Computed values

* Rb4NaGeO3(NH)(NH2) (P-1): r2SCAN meta-GGA calculated band gap E<sub>g</sub> 2.52 eV
* CaB<sub>2</sub>C<sub>2</sub> (I4/mcm): r2SCAN+rVV10 D<sub>calc</sub> 2.72 g/cm3, formation energy with respect to competing phases -80 meV/atom, E<sub>coh</sub> 6.49 eV atom⁻¹
* CaLaO<sub>2</sub> (P4/nmm): r2SCAN meta-GGA net spin moment 0.00 μB per atom
* Fe<sub>3</sub>Ni (Pm-3n): r2SCAN meta-GGA volume per atom 11.7 Å^3/atom
* K<sub>5</sub>HfO<sub>3</sub>N (P2<sub>1</sub>/c): r2SCAN meta-GGA volume per atom 31.9 Å^3/atom
* Fe2Co4GaSi (P4/mmm): r2SCAN meta-GGA shear modulus G 117 GPa, Young's modulus E 298 GPa
* Ru<sub>3</sub>Te<sub>5</sub> (Cm): r2SCAN+rVV10 largest atomic magnetic moment 0.38 Bohr magnetons, μ_0M_s 0.00 T, magnitude of the spin polarization at the Fermi level 16 %
* Ca4Ti3VN8 (P4mm): r2SCAN meta-GGA net spin moment 0.00 μB per atom